Calculated properties

glassy InGaZnO4, O atom (neighbours Zn at 1.98 Å (which has 4 O), In at 2.08 Å (5 O), In at 2.13 Å (4 O), Ga at 2.32 Å (4 O); 2.23 Å from the defect) at an O vacancy (charge 0; the missing O was bonded to 1 In, 2 Ga and 1 Zn; nearest metals Ga at 1.5 Å, Ga at 1.7 Å, Zn at 2.2 Å, In at 2.4 Å and Ga at 3.5 Å), 1 eV broadening, energy scale calibrated to ZnO's measured peak / r²SCAN with a full core hole (remark: such values missed their lab check; a learned potential made the glass) / O K-edge absorption threshold (taken at a cross-section of 0.25 Mb) 531.27 eV / center of mass of the O K-edge XAS spectrum between 528 and 548 eV 538.18 eV / position of the 1st of 3 absorption peaks at the O K edge 533.1 eV / O K-edge photoabsorption peak location (no. 2 of 3) 537.3 eV / position of the 3rd of 3 oxygen K-edge X-ray absorption peaks 540.9 eV
dissociation of adsorbed Ru(CH2CHCHCH2) into adsorbed Ru(CH2CHCHCH) and H on Ru(10-15) / optB88-vdW//rev-vdW-DF2 (remark: the same calculation in rev-vdW-DF2 missed its lab check) / ETS − EIS, with the adsorbed reactant as initial state 0.65 eV